Simulation summary

Task: estimate the dielectric-dependent r²SCAN hybrid on r²SCAN geometries result for Pd on Si's site at the perfect screw dislocation in Si in Fd-3m (Burgers vector 1/2⟨110⟩, line along ⟨110⟩, core structure: glide set, reconstructed with a double period, one defect per 15.4 Å of line) (remark: the same calculation in r2SCAN missed its lab check).
Answer: binding energy to the dislocation (positive if they attract, charge 0) 1.80 eV